Calculated properties

- the reaction SiH3Cl* → SiH2Cl* + H* on Ni/Si-terminated NiSi(111) precovered with 6.9 Cl per nm², 1.16 nm² cell: RPBE//rev-vdW-DF2 (remark: the layer rearranges into a higher form than its reference, and a lower one may exist) reverse activation barrier from the separately adsorbed products 0.68 eV
- the reaction CH3CHCH2* → CH2CHCH2* + H* on Ir(211) precovered with 7.3 CO per nm², 1.09 nm² cell: rev-vdW-DF2 (remark: this method missed its lab check on clean surfaces' barriers; the layer rearranges into a higher form than its reference, and a lower one may exist; the layer rearranges into a lower form than its reference; the layer has a lower arrangement that the search missed; the barrier may be too high, as the path starts above the reactants' lowest state) reverse activation barrier from the separately adsorbed products 0.68 eV
- dissociation of adsorbed SiH4 into adsorbed SiH3 and H on CH2CHCH2-precovered Co/Si-terminated CoSi(100) (3.4 CH2CHCH2/nm²), supercell area of 1.17 nm²: r²SCAN+rVV10//rev-vdW-DF2 (remark: the same calculation in rev-vdW-DF2 missed its lab check on clean surfaces' barriers; the layer rearranges into a higher form than its reference, and a lower one may exist; the slab's lower magnetic state isn't used) reverse activation barrier from the separately adsorbed products 0.53 eV, ETS − E(gas-phase reactant) -0.86 eV